Computed values

Compound & System & Functional & Remark & Spontaneous polarization (half the charge switched along c) [μC/cm²] \\
\hline
La-substituted wurtzite Zn$_{0.67}$Mg$_{0.33}$O (cation-site fraction 8.33%) with compensating cation vacancies (cation-site fraction 4.17%) & zero stress, one Zn$_{26}$Mg$_{16}$La$_4$O$_{48}$ SQS supercell, coherent switching path through the planar layered-hexagonal structure & DFT-LDA & not checked against measurements; includes an atom's hop to another site & 83.1 \\
Mg-doped wurtzite ZnS with Mg on 25% of cation sites & zero stress, one Zn$_{36}$Mg$_{12}$S$_{48}$ SQS supercell, coherent switching path through the planar layered-hexagonal structure & r2SCAN meta-GGA & - & 61.3 \\